Simulation summary

At the DFT (PBEsol) level, In7Ba2Ge in P-4m2 shows a lowest principal resistivity ρ_min at 300 K (phonon scattering only) of 24.51 μΩ-cm, a maximum-to-minimum directional resistivity ratio of 5.82, a phonon-limited electrical resistivity at 77 K from the Ziman formula of 7.65 μΩ-cm, a phonon-limited temperature coefficient of resistivity α (300 K) of 0.340 % per K, a τ_Drude(300 K) of 9.4 fs and a plasma frequency (PBEsol) of 3.92 eV.

At the DFT (PBEsol) level, YTa2N4 in Cmcm shows a lowest principal resistivity ρ_min at 300 K (phonon scattering only) of 65.94 μΩ-cm, a maximum-to-minimum directional resistivity ratio of 4.46, a phonon-limited electrical resistivity at 77 K from the Ziman formula of 17.85 μΩ-cm, a phonon-limited temperature coefficient of resistivity α (300 K) of 0.400 % per K, a τ_Drude(300 K) of 4.9 fs and a plasma frequency (PBEsol) of 2.86 eV.